First-principles data

Compound; Case; Functional; Co–O_phenolic distance [angstrom]; Cobalt–carboxyl oxygen bond length [angstrom]; Shortest Co–OH2 bond length [angstrom]; Longest Co–OH2 bond length [angstrom]
[Co(C7H4O3)(H2O)4]⁰(aq); "octahedral, quartet, ligand bound by 1 carboxyl O and 1 phenolic O; ligand, in any protonation state: salicylate"; B3LYP-D4/C-PCM with no outer waters; 1.971; 2.037; 2.157; 2.200